SevenNet-0+D3(BJ) (machine-learned potential) predicts that NaTa3O8 (space group Pmmn) (-1.2% uniaxial strain along [010]) has a strain energy of 0.740 meV atom⁻¹ and a uniaxial stress (tension positive) of -1.381 GPa. DFT (PBE) predicts that Cd₅SSe₂Te₂ (space group R3m) (-4.5% biaxial strain in the (0001) plane) has a strain energy of 31.91 meV atom⁻¹ and an average of the two in-plane principal stresses (tension taken as positive) of -3.542 GPa.